Calculations on the reaction Sc(CH3)Cp2* → ScCp2* + CH3* on Al/Sc-terminated Al3Sc(111) with optB88-vdW//rev-vdW-DF2 (remark: the same calculation in rev-vdW-DF2 missed its lab check; the barrier may be far too high, as the path may not begin at the reactant's lowest pose; the saddle is mainly another motion than the bond's breaking) yield an activation barrier from the adsorbed reactant of 0.71 eV.

With ωB97X-D3(BJ), we obtain for gaseous ReO2F⁻ (doublet, anion of: fluorodioxorhenium) a Re-O distance (center to ligand) of 1.715 Å, a Re-F distance of 1.925 Å, a F-Re-O angle of 118 degrees and a O-Re-O angle of 124 degrees.

Calculations on the reaction O-H* + SiH(NMe2)3 → O-SiH(NMe2)2* + HNMe2 (first ligand exchange) on amorphous SiO2 with 4.1 OH per nm² (1.45 nm² cell) with rev-vdW-DF2//r²SCAN+rVV10 (remark: not checked against measurements; one patch of a glass that a learned potential made) yield an adsorption energy before reaction (negative if bound) of -1.20 eV, a reaction energy (from the separated reactants to the separated products) of -0.92 eV, a reaction energy (from the separated reactants to the separated products, at the best site found) of -1.33 eV, a reaction energy (from the separated reactants to the adsorbed products, before desorption) of -1.13 eV and a desorption energy of the gaseous product of 0.21 eV.

Calculations on an O atom (bonded to 2 Ga and 1 Zn; 3.05 Å from the defect) at an O vacancy holding two H (charge +2; as one H on metal and a hydroxyl; the missing O was bonded to 3 Ga; nearest metals Ga at 1.6 Å, Ga at 2.0 Å, Ga at 2.3 Å, Zn at 3.1 Å and Ga at 3.2 Å) in amorphous gallium-zinc oxide (2:1 Ga:Zn) with DFT (r2SCAN) (remark: not checked against measurements; a learned potential made the glass; without the cell's charged background, about 0.2 eV higher per unit of positive charge; with the core hole its sign may differ) yield an initial-state O 1s binding-energy shift (relative to its element's mean in the defect-free film) of 0.24 eV and an initial-state O 1s binding-energy shift (relative to the same atom without the defect) of 0.07 eV.

With rev-vdW-DF2, we obtain for SiClOH adsorbed on Si-terminated Mo5Si3(110) a shortest bond from adsorbate Si to surface Mo of 2.51 Å, a O-H bond length within the adsorbate of 0.97 Å, a O-Si bond length within the adsorbate of 1.66 Å and a Si-Cl bond length within the adsorbate of 2.11 Å.

Calculations on the gas-phase reaction GeCl3(NEtMe) → GeCl2(NEtMe) + Cl with r²SCAN-D4//PBE0-D3(BJ) yield a bond dissociation enthalpy at 298 K of 350.2 kJ/mol.

Calculations on the gas-phase dissociative electron attachment e⁻ + CH2CHO → C2H3 + O⁻ (parent molecule: vinoxy radical) with ωB97M-V//ωB97X-D3(BJ) (remark: not checked against measurements) yield a thermochemical threshold energy at 0 K of 4.04 eV.

Calculations on the gas-phase ion-pair formation e⁻ + ZnEt(SiMe3) → ZnEt⁻ + SiMe3⁺ + e⁻ with ωB97M-V//ωB97X-D3(BJ) (remark: not checked against measurements) yield a thermochemical threshold energy at 0 K of 8.17 eV.

Calculations on a vacancy–C defect pair (V_Al–C_Al) in α-Al2O3 (R-3c) (charge +2, spin 2, about C1 symmetry, nucleus: C with 3 O at 1.28 to 1.29 Å, part of the defect, 6.49 Å from the atom with the most spin) with r²SCAN on HSE06 geometries (remark: the ground state is unsure; in a test radical the isotropic part was over 25% off the all-electron value) yield an isotropic ¹³C hyperfine coupling a of -0.02 MHz and an axial ¹³C hyperfine coupling b (A∥ = a + 2b) of 0.20 MHz.

With ωB97X-D3(BJ), we obtain for gaseous BFBr2⁻ (doublet, anion of: dibromofluoroborane) a harmonic wavenumber (mode 1 of 6 in ascending order) of 132 cm-1, a harmonic wavenumber (mode 2 of 6 in ascending order) of 243 cm-1, a harmonic wavenumber (mode 3 of 6 in ascending order) of 304 cm-1, a harmonic wavenumber (mode 4 of 6 in ascending order) of 499 cm-1, a harmonic wavenumber (mode 5 of 6 in ascending order) of 574 cm-1 and a harmonic wavenumber (mode 6 of 6 in ascending order) of 1089 cm-1.

With hybrid DFT (HSE06), we obtain for an O vacancy near the interface of amorphous HfO2 on amorphous InGaZnO4 (0.0 Å into the amorphous HfO2 from interface 1) (remark: one site in one model; one charge is only metastable; includes a wider rearrangement of the stack; a lower structure may be missing; this method missed its lab check) a transition level above valence band of amorphous InGaZnO4 (+2/+1) of 4.13 eV and a transition level above valence band of amorphous InGaZnO4 (+2/0) of 3.41 eV.

Calculations on ferroelectric t-BaTiO3(001) (P4mm) between (001)-oriented silver plates with no voltage across them (16 cation planes thick, ending in TiO2 below and BaO above, fcc Ag strained to fit the film, abrupt single-domain model, polarized toward the top interface) with LDA on r²SCAN+rVV10 geometries (remark: the same calculation in HSE06 missed its lab check; carriers spilled into the film in r2SCAN+rVV10, so barriers and fields reflect a pinned band edge, not the interface) yield an electron barrier (interface that the polarization points away from) of -0.12 eV, an electron barrier (interface that the polarization points toward) of -0.12 eV, a hole barrier (interface that the polarization points away from) of 1.90 eV and a hole barrier (interface that the polarization points toward) of 1.89 eV.